{"compound": "Pd2Si", "space_group": "P-62m", "system": "Ir in solid solution, Δμi ≤ 0 and vacancy E_f ≥ 0 as the only bounds on the rich limits, no limits from other compounds", "method": "DFT-r2SCAN", "remark": "this method missed its lab check", "equilibrium activation energy for diffusion by the Pd vacancy mechanism, relative to its most stable site (Pd-rich limit) [eV]": 2.89, "Q (V_Pd mechanism, equilibrium, Si-rich, from the most stable site) [eV]": 1.85}